DFT results

- Rh(acac)3* → Rh(acac)2* + acac* on B-precovered Rh(111) (23.5 B/nm²), 1.57 nm² cell, acac: acetylacetonate: r²SCAN+rVV10//rev-vdW-DF2 (remark: the same calculation in rev-vdW-DF2 missed its lab check on clean surfaces' barriers; the layer has a lower arrangement that the search missed; the surface itself rearranges; the energy of spin polarization is rev-vdW-DF2's; the search may have missed a lower arrangement of the layer; DFT didn't follow the whole path; the slab's lower magnetic state isn't used) saddle-point energy with respect to the gaseous reactant -0.59 eV
- the reaction (CH3)2NNH2* → CH3N(CH2)NH2* + H* on Mo(110) precovered with 3.6 PF3 per nm², 1.12 nm² cell: optB88-vdW//rev-vdW-DF2 (remark: the same calculation in rev-vdW-DF2 missed its lab check on clean surfaces' barriers; any barrier to entering the layer is left out) saddle-point energy with respect to the gaseous reactant -1.61 eV
- conversion of adsorbed HCOOH to adsorbed HCOO plus adsorbed hydrogen on Ru(0001) covered beforehand by 1.3 DMBD per nm², 1.59 nm² cell, dmbd: 2,3-dimethylbutadiene: optB88-vdW//rev-vdW-DF2 (remark: the same calculation in rev-vdW-DF2 missed its lab check on clean surfaces' barriers; any barrier to entering the layer is left out) saddle-point energy with respect to the gaseous reactant -0.64 eV
- the reaction Ir(cod)(Cp)* → Ir(cod)* + (Cp)* on Ir(211) precovered with 7.7 O per nm², 1.82 nm² cell, cod: 1,5-cyclooctadiene: rev-vdW-DF2 (remark: this method missed its lab check on clean surfaces' barriers; any barrier to entering the layer is left out; DFT didn't follow the whole path) saddle-point energy with respect to the gaseous reactant -1.01 eV